Computed values

Ge(100)-(2×1), with one H on each dimer atom, C atom (in C2H6Ga; bonded to 3 H and Ga; one of 2 alike) of reacted GaMe3 (split into C2H6Ga (on Ge) and CH3 (on Ge)), coverage 0.78 per nm² by HSE06 ΔSCF on r2SCAN+rVV10 geometries (remark: its lab check passed, but had no case like this; other products may be lower) => core-level C 1s binding energy (from the vacuum level of the adsorbate-free surface, calibrated to one measured line) 288.60 eV
hydroxylated m-ZrO$_{2}$(-111) slab with 4.5 bridge-bonded OH per nm² of surface, C atom (in C3H9NOZr; bonded to 3 H and N) of the adsorbed product of the step (O)2Zr(NEtMe)2* + H2O → (O)2Zr(NEtMe)(OH)* + HNEtMe (earlier: Zr(NEtMe)4 binds at O-H and loses NEtMe as HNEtMe, then the grafted group loses NEtMe as HNEtMe to another O-H), coverage 0.75 per nm² by HSE06 ΔSCF on r2SCAN+rVV10 geometries (remark: its lab check passed, but had no case like this; the product may have lower forms) => core-level C 1s binding energy (from the vacuum level of the adsorbate-free surface, calibrated to one measured line) 290.30 eV
α-cristobalite SiO$_{2}$(101) surface with 4.9 OCH$_{3}$ groups per nm², surface C atom (bonded to 3 H, and to Cl of the adsorbate; 0.4 Å above the adsorbate-free surface's top heavy atom) beside reacted SiCl4 (split into Cl3Si (on O) and CH3Cl (with CH3 from the slab, with no bond to the surface)), coverage 0.61 per nm² by HSE06 ΔSCF on r2SCAN+rVV10 geometries (remark: its lab check passed, but had no case like this; other products may be lower) => core-level C 1s binding energy (from the vacuum level of the adsorbate-free surface, calibrated to one measured line) 290.58 eV
bare Rh(111), C atom (in CH3; bonded to 3 H, and to 3 Rh of the surface; one of 2 alike) of the adsorbed product of the step AlMe2* → AlMe* + Me* (earlier: AlMe3 monomer dissociates at its bond to Me), coverage 1.01 per nm² by RPBE ΔSCF on r2SCAN+rVV10 geometries (remark: its lab check passed, but had no case like this; the product may have lower forms) => core-level C 1s binding energy (from the Fermi level, calibrated to one measured line) 284.12 eV
bare wurtzite ZnO(10-10), C atom (in C6H18N3Zr; bonded to 3 H and N; one of 6 alike) of the adsorbed product of the step Zr(NMe2)4 → Zr(NMe2)3* + NMe2*, coverage 0.75 per nm² by r2SCAN ΔSCF on r2SCAN+rVV10 geometries (remark: its lab check passed, but had no case like this; the product may have lower forms) => core-level C 1s binding energy (from the vacuum level of the adsorbate-free surface, calibrated to one measured line) 291.24 eV
Si(100)-p(2×2) (clean, buckled dimers), C atom (in C12H29N3Ta; bonded to 2 H, N and C; one of 4 alike) of reacted Ta(NtBu)(NEt2)3 (split into C12H29N3Ta (on Si) and C4H10N (on Si)), coverage 0.42 per nm² by HSE06 ΔSCF on r2SCAN+rVV10 geometries (remark: its lab check passed, but had no case like this; other products may be lower) => core-level C 1s binding energy (from the vacuum level of the adsorbate-free surface, calibrated to one measured line) 291.45 eV
hydroxyl-covered anatase TiO$_{2}$(001) with a terminal OH density of 4.7 × 10¹⁴ cm⁻², C atom (in C6H16N2Ti; bonded to 3 H and C; one of 2 alike) of the adsorbed product of the step O-H* + O-Ti(NEtMe)3* → (O)2Ti(NEtMe)2* + HNEtMe (earlier: Ti(NEtMe)4 binds at O-H and loses NEtMe as HNEtMe), coverage 0.78 per nm² by PBEsol ΔSCF on r2SCAN+rVV10 geometries (remark: its lab check passed, but had no case like this; the real surface's full reconstruction is left out; the product may have lower forms) => core-level C 1s binding energy (from the vacuum level of the adsorbate-free surface, calibrated to one measured line) 290.29 eV
p(2×1)-O/W(110) (0.5 ML, threefold hollow), C atom (in CH3; bonded to 3 H, and to 3 W of the surface) of the adsorbed product of the step InMe3 → InMe2* + Me*, coverage 0.88 per nm² by PBEsol ΔSCF on r2SCAN+rVV10 geometries (remark: its lab check passed, but had no case like this; the product may have lower forms) => core-level C 1s binding energy (from the Fermi level, calibrated to one measured line) 284.07 eV